cleavage of the Si–Si bond in the Si cluster model SiH(SiH$_3$)$_2$-SiH$_3$ by aqueous HF$_2$⁻, plus 6 explicit H2O, etchant conc. 1 M, proceeding associatively on a path other than the lowest found
functional: PBE0-D3(BJ)/SMD//B3LYP-D4
remark: this method missed its lab check
Gibbs free energy of activation ΔG‡ at 25 °C for the greatest climb from the reactants or any previously reached minimum: 139.1 kJ mol⁻¹

aqueous reaction between the OH⁻ anion and Si(OH)$_3$-F that breaks the Si–F bond, associative attack at 1 molar etchant, with 2 more water molecules included explicitly
functional: ωB97M-V/C-PCM//B3LYP-D4
remark: this method missed its lab check
Gibbs free energy of activation ΔG‡ at 25 °C for the greatest climb from the reactants or any previously reached minimum: 43.9 kJ mol⁻¹
per-bond log10 TST rate (rate in s⁻¹) for 1 M etchant at T = 25 °C: 5.1

Si–N bond cleavage in SiF$_3$-NHCH$_3$ (a cluster model of SiCN) by HF together with H$_3$O⁺ in aqueous solution, associative route in 1 M pre-associated etchant with 3 extra explicit solvent waters
functional: DLPNO-CCSD(T)/CBS//B3LYP-D4 plus ωB97M-V/SMD solvation
remark: this method missed its lab check; ωB97M-V's Si-N barriers are far below those from measured etch rates
Gibbs free energy of activation ΔG‡ at 25 °C for the greatest climb from the reactants or any previously reached minimum: 74.9 kJ mol⁻¹
per-bond log10 TST rate (rate in s⁻¹) for 1 M preassociated etchant at T = 25 °C: -0.3

the aqueous oxidation of the Ge-Si bond of GeH3-SiH3 (a cluster model of SiGe) by H2O2 with NH3, 3 further explicit waters, etchant at 1 mol/L, its parts already together, an alternative to the lowest path found, one-step oxidation
functional: PBE0-D3(BJ)/SMD//B3LYP-D4
remark: this method missed its lab check; ωB97M-V's barriers for Ge and SiGe are far above those from measured etch rates
Gibbs free energy of activation ΔG‡ at 25 °C for the greatest climb from the reactants or any previously reached minimum: 80.8 kJ mol⁻¹

neutral Si–O bond hydrolysis in Si(OH)F$_2$–OSiH$_3$ (SiO$_2$ cluster model) in water, associative route in pure H₂O, 4 explicit waters in addition to the reactants
functional: DLPNO-CCSD(T)/CBS//B3LYP-D4 plus ωB97M-V/SMD solvation
remark: this method missed its lab check
Gibbs free energy of activation ΔG‡ at 25 °C for the greatest climb from the reactants or any previously reached minimum: 57.0 kJ mol⁻¹
decadic logarithm of the Eyring–Polanyi rate per bond in s⁻¹ at 25 °C in neat water: 2.8

aqueous-phase scission of the titanium–oxygen bond in Ti(OH)$_2$F-OTi(OH)$_3$ (a molecular model for TiO$_2$) by HCl, via initial addition of the incoming ligand to the metal, 1 M etchant as a preformed complex, 3 added explicit waters
functional: ωB97M-V/SMD//B3LYP-D4
remark: this method missed its lab check; a lower path may exist; the metal has fewer neighbors than in many solids, so may react far more easily than its film; the metal may hold too few waters; ωB97M-V's barriers on metals are below measured ones; forms with a further bridge, which can be much lower, were left out
Gibbs free energy of activation ΔG‡ at 25 °C for the greatest climb from the reactants or any previously reached minimum: 41.9 kJ mol⁻¹
per-bond log10 TST rate (rate in s⁻¹) for 1 M preassociated etchant at T = 25 °C: 5.4

aqueous cleavage of the As-O bond of As(OH)2-OAs(OH)2 (a cluster model of the native oxide of a III-V compound of As) by OH⁻, associative attack at 1 molar etchant, with 3 more water molecules included explicitly
functional: ωB97M-V/SMD//B3LYP-D4
remark: this method missed its lab check
Gibbs free energy of activation ΔG‡ at 25 °C for the greatest climb from the reactants or any previously reached minimum: 46.0 kJ mol⁻¹
per-bond log10 TST rate (rate in s⁻¹) for 1 M etchant at T = 25 °C: 4.7
log_10 of the per-bond second-order Eyring rate constant (M⁻¹ s⁻¹) at 25 °C in the dilute limit: 6.3

aqueous-phase Si-H oxidation of SiH$_3$-H by H$_2$O$_2$ with HF, stepwise oxidation, alternative to the lowest path found, 3 added explicit waters, 1 M preassembled etchant
functional: ωB97M-V/C-PCM//B3LYP-D4
remark: this method missed its lab check
Gibbs free energy of activation ΔG‡ at 25 °C for the greatest climb from the reactants or any previously reached minimum: 142.9 kJ mol⁻¹

cleavage of the Si–Si bond in the Si cluster model Si(SiH$_3$)(OH)$_2$-SiH$_3$ by aqueous HF$_2$⁻, associative attack at 1 molar etchant, with 4 more water molecules included explicitly
functional: r²SCAN-D4/SMD//B3LYP-D4
remark: this method missed its lab check
Gibbs free energy of activation ΔG‡ at 25 °C for the greatest climb from the reactants or any previously reached minimum: 45.2 kJ mol⁻¹
per-bond log10 TST rate (rate in s⁻¹) for 1 M etchant at T = 25 °C: 4.9

rupture of the Si–N linkage upon HF$_2$⁻ attack on SiF$_3$–N(SiH$_3$)$_2$ (a molecular model of silicon nitride) in aqueous media, plus 6 explicit H2O, etchant conc. 1 M, proceeding associatively on a path other than the lowest found
functional: PBE0-D3(BJ)/SMD//B3LYP-D4
remark: this method missed its lab check; rough, as a constrained structure stands in for a saddle; ωB97M-V's Si-N barriers are far below those from measured etch rates
Gibbs free energy of activation ΔG‡ at 25 °C for the greatest climb from the reactants or any previously reached minimum: 40.5 kJ mol⁻¹

aqueous-phase scission of the tungsten–oxygen bond in WO$_2$(OH)-OWO$_2$OH (a molecular model for WO$_3$) by HF, pathway other than the lowest located, new ligand first coordinates at the metal center, 6 additional waters treated explicitly, 1 molar etchant
functional: ωB97M-V/SMD//B3LYP-D4
remark: this method missed its lab check; the vibrations don't confirm a saddle; the metal has fewer neighbors than in many solids, so may react far more easily than its film; the metal may hold too few waters; ωB97M-V's barriers on metals are below measured ones; forms with a further bridge, which can be much lower, were left out
Gibbs free energy of activation ΔG‡ at 25 °C for the greatest climb from the reactants or any previously reached minimum: 70.0 kJ mol⁻¹

the aqueous cleavage of the Si-O bond of Si-OH at a corner of the cube Si8O12, whose other corners bear H (a cluster model of SiO2) by H3PO4, 3 further explicit waters, etchant at 1 mol/L, an alternative to the lowest path found, associative path
functional: PBE0-D3(BJ)/SMD//B3LYP-D4
remark: this method missed its lab check
Gibbs free energy of activation ΔG‡ at 25 °C for the greatest climb from the reactants or any previously reached minimum: 76.1 kJ mol⁻¹

aqueous cleavage of the Si-O bond of Si(CH3)3-OH (a cluster model of a low-k organosilicate) by OH⁻, associative attack at 1 molar etchant, with 3 more water molecules included explicitly
functional: ωB97M-V/C-PCM//B3LYP-D4
remark: this method missed its lab check
Gibbs free energy of activation ΔG‡ at 25 °C for the greatest climb from the reactants or any previously reached minimum: 74.8 kJ mol⁻¹
per-bond log10 TST rate (rate in s⁻¹) for 1 M etchant at T = 25 °C: -0.3

aqueous-phase scission of the hafnium–oxygen bond in Hf(OH)$_3$-OHf(OH)$_3$ (a molecular model for HfO$_2$) by HF, pathway other than the lowest located, new ligand first coordinates at the metal center, 2 additional waters treated explicitly, 1 molar etchant
functional: r²SCAN-D4/SMD//B3LYP-D4
remark: this method missed its lab check; the metal has fewer neighbors than in many solids, so may react far more easily than its film; the metal may hold too few waters; ωB97M-V's barriers on metals are below measured ones; forms with a further bridge, which can be much lower, were left out
Gibbs free energy of activation ΔG‡ at 25 °C for the greatest climb from the reactants or any previously reached minimum: 47.0 kJ mol⁻¹